Calculated properties

Task: estimate the DFT-r2SCAN result for CrNi15Cu4 in No. 123.
Answer: electrons per atom (filled shells, Cr 3d) 5.1, band centre from the Fermi level (filled shells, Cr 3d) -2.56 eV, electrons per atom (filled shells, Ni 3d) 8.8, band centre from the Fermi level (filled shells, Ni 3d) -2.01 eV, electrons per atom (filled shells, Cu 3d) 9.7 and band centre from the Fermi level (filled shells, Cu 3d) -3.07 eV

Task: estimate the r2SCAN+rVV10 result for SrCaLa2S4 in P2/m.
Answer: electrons per atom (filled shells, La 5d) 2.1, electrons per atom (filled shells, La 4f) 0.2, band centre from the Fermi level (filled shells, La 4f) -3.10 eV, electrons per atom (filled shells, S 3p) 4.9 and band centre from the Fermi level (filled shells, S 3p) -4.44 eV